DFT results

According to DFT-PBEsol, FeSbO₄ (I4₁md, no. 109) (biaxial ε∥ = -2.4%, (001) plane) has a strain energy of 11.89 meV per atom and an average of the two in-plane principal stresses (tension taken as positive) of -7.354 GPa.
At the DFT-r2SCAN level, In₅Sb₃S₃ (Pmm2, no. 25) shows an E_form of -0.40 eV per atom.
According to r2SCAN-L, Mn₂AlSi (I4/mmm, no. 139) (FM ordering) has a mean density of states in a window of roughly ±0.4 eV centred on EF of 0.501 states/eV per atom, a spin polarization near EF of -39.10 % and a largest local spin magnetic moment μ_spin of 2.168 Bohr magnetons.
According to mTASK, Zr₅CdPb₃ (P6₃/mcm, no. 193) (+1% equibiaxial strain in (0001), other strain components zero) has a mean density of states in a window of roughly ±0.4 eV centred on EF of 0.664 states/eV per atom.
According to HSE06+BSE, Na4SO5 (I4) has a binding energy of the lowest zero-momentum exciton of 2.173 eV.
According to DFT-PBEsol, Mo₂Ru (P3̄m1, no. 164) has a volume per atom of 14.8 Å^3/atom.
According to DFT-r2SCAN, Y3Cr5O12 (Ia-3d) has a density of 5.031 g/cc, a ⟨dNN⟩ of 1.945 Å, an a of 12.38 Å and a Cr-site bond distance averaged over the first neighbor shell of 1.937 Å.
At the WC level, CdMnOS (Pmmn, no. 59) (++−− spin pattern) shows a calculated band gap of 0.00 eV.
At the DFT-r2SCAN level, Fe₅CoNi₂ (I4/mmm, no. 139) (+2% equibiaxial strain in (001), other strain components zero) shows a magnetization M of 2.13 μ_B/atom.
At the DFT (LDA) level, ZnAsP (R3m) (remark: doubtful: it includes the strain energy of another functional's geometry) shows an E_form of 0.17 eV per atom.
According to PET-MAD-S 1.6 (machine-learned potential), Ag2PtF6 (P-3m1) has a volume per atom of 12.8 Å^3/atom.
At the DFT (LDA) level, IrAgCoCu (P3m1) shows a mean density of states in a window of roughly ±0.2 eV centred on EF of 1.039 states/eV per atom, a mean magnitude of the group velocity on the Fermi surface of 2.925 10⁵ m/s, a spin polarization near EF of -13.22 % and a largest local spin magnetic moment μ_spin of 1.491 Bohr magnetons.
According to PET-OMat-S (machine-learned potential), MoP (P6₃/mmc, no. 194) (biaxial ε∥ = +1%, (0001) plane) has a lowest q = 0 optical phonon frequency ν_opt (minus sign if imaginary) of 161.0 cm⁻¹.
According to DFT-HSE06, PdTe₂ (P3̄m1, no. 164) (biaxial ε∥ = -1.5%, (101̄0) plane) has a calculated band gap of 0.00 eV. As measured, unstrained PdTe2 (C6, P-3m1) has a band gap of 0 eV (a metal, no gap).
At the optB86b-vdW level, Ga₅PAs₃Sb (Imm2, no. 44) (remark: doubtful: the gap is so narrow that the bands may be inverted) shows a hole effective mass mh* harmonically averaged over directions of 0.056 m₀.
At the DFT-HSE06 level, Hf₃Ga₅ (Pmmm, no. 47) (remark: doubtful: it includes the strain energy of another functional's geometry) shows an E_form of -0.49 eV per atom.
According to r2SCAN+rVV10, NiPtBi₃ (P2₁/m, no. 11) (-0.75% uniaxial deformation along [001]) has a mean density of states in a window of roughly ±0.2 eV centred on EF of 0.501 states/eV per atom.
According to HSEsol, Fe₅Co₂Ni₅ (C2/m, no. 12) has a magnetization M of 1.88 μ_B/atom.
At the mBEEF level, AgHg₂GaTe₄ (I4̄2m, no. 121) (-2.25% equibiaxial strain in (001), other strain components zero) (remark: doubtful: the gap is so narrow that the bands may be crossed or inverted) shows a calculated band gap of 0.05 eV.
According to DFT-r2SCAN, Pt₂Ni₃Pb₄ (P3m1, no. 156) (P = 6 GPa) has a volume per atom of 18.1 Å^3/atom.
According to PET-MAD-S 1.6 (machine-learned potential), BeCd₄Te₅ (I4̄, no. 82) has a volume per atom of 32.1 Å^3/atom.
According to DFT-r2SCAN, Cu₉In₂Ge (P4/mmm, no. 123) has an a of 3.769 Å, a c-axis lattice parameter of 11.25 Å, a density of 9.082 g/cc, a ⟨dNN⟩ of 2.617 Å, a minimum first-shell distance around In of 2.666 Å and a maximum first-shell In–neighbour separation r_max of 2.717 Å.
According to DFT-PBEsol, Ag₁₂CuIn₃ (P4/mmm, no. 123) (ε = +2.4% along [110], all other strain components zero) has a mean density of states in a window of roughly ±0.4 eV centred on EF of 0.296 states/eV per atom and a uniaxial tensile stress (negative in compression) of 3.671 GPa.
According to DFT-HSE06, GeCN₂ (P6₃/mmc, no. 194) has a calculated lowest direct band-gap energy E_dir of 1.927 eV.
According to WC, C40 CrSi₂ (biaxial ε∥ = +1.5%, (0001) plane) has a strain energy of 6.604 meV per atom and an average of the two in-plane principal stresses (tension taken as positive) of 6.019 GPa.
At the DFT-PBEsol level, Co₄Ni₄N (I4/mmm, no. 139) (+1.2% uniaxial deformation along [001]) shows an a of 4.969 Å, a c-axis lattice parameter of 7.283 Å, a density of 8.948 g/cc, a ⟨dNN⟩ of 1.988 Å, a minimum first-shell distance around Ni of 1.878 Å and a maximum first-shell Ni–neighbour separation r_max of 2.531 Å.
According to MS2, Ag₃SeH (Pm3̄m, no. 221) (in the Na₃SeH lattice) has a calculated band gap of 0.00 eV.
At the DFT-PBEsol level, Fe₃Ir₂Ni₅ (P3m1, no. 156) shows a magnetization M of 0.92 μ_B/atom.
At the DFT-HSE06 level, MgPtO₃ (P6₃22, no. 182) (remark: doubtful) shows a hole effective mass mh* harmonically averaged over directions of 2.596 m₀.
At the DFT-r2SCAN level, Mn₇Pd₉ (I4/mmm, no. 139) (remark: not the ground state) shows a mean density of states in a window of roughly ±0.4 eV centred on EF of 0.311 states/eV per atom, a spin polarization near EF of -18.56 % and a largest local spin magnetic moment μ_spin of 4.138 Bohr magnetons.
At the DFT-r2SCAN level, BaTlO₆I (P312, no. 149) shows an effective mass of electrons of 0.47 m₀.
At the DFT (LDA) level, AgCdSbS4 (I-4) shows a hole effective mass mh* harmonically averaged over directions of 0.341 m₀.